an additional N atom in a-W2N (averaged over structural models, excluding tunneling) was studied in r²SCAN + harmonic transition-state theory (remark: not checked against measurements; the glass itself settled at a site, which makes this unsure; the glass itself settled at a saddle, which makes this unsure; leaves out a cell with no converged saddle; exchange with the host's own atoms wasn't searched, and may be easier; for H in metallic glasses such barriers are mostly above the measured ones; a learned potential made the glass; may be off by several orders of magnitude), where its log10 of the diffusivity in m²/s (25 °C) equals -50.5, its log10 of the diffusivity in m²/s (100 °C) equals -41.6 and its log10 of the diffusivity in m²/s (400 °C) equals -26.0.
Within ωB97M-V/SMD//B3LYP-D4, the aqueous cleavage of the Sn-O bond of Sn(OH)3-OIn(OH)2(H2O) (a cluster model of an oxide of In, Ga, Zn or Sn, such as IGZO or ITO) by H2O2 (keeping its O-O bond) (3 further explicit waters, etchant at 1 mol/L, a path on which the metal first binds the new group) (remark: this method missed its lab check; the change with temperature is unreliable; the metal has fewer neighbors than in many solids, so may react far more easily than its film; the metal may hold too few waters; ωB97M-V's barriers on metals are below measured ones; forms with a further bridge, which can be much lower, were left out) is found to have a Gibbs energy barrier at 80 °C (largest rise from the reactants or any minimum reached first) of 43.3 kJ/mol and a log10 of the Eyring rate per bond in s⁻¹ (80 °C, 1 mol/L of etchant) of 6.5.
Within ωB97X-D3(BJ), gaseous GaFBr2⁻ (doublet, anion of: dibromofluorogallium) is found to have a Hirshfeld charge on the Ga atom of 0.16 e, a Hirshfeld charge on the F atom of -0.40 e, a Hirshfeld charge on each Br atom of -0.38 e, a Hirshfeld spin population on the Ga atom of 0.68, a Hirshfeld spin population on the F atom of 0.06 and a Hirshfeld spin population on each Br atom of 0.13.
an extra Mg atom in FSG dielectric (SiOF) (7% F) (q = +2 e, averaged over the simulation cells) was studied in r2SCAN meta-GGA (remark: the glass is a bond-switching model), where its Bader charge of Mg (at the start of migration) equals 1.80 e, its net spin moment (at the start of migration) equals 0 μB, its distance from Mg to its nearest atom (at the start of migration) equals 2.00 Å and its strain energy of the glass (at the start of migration) equals 1.97 eV.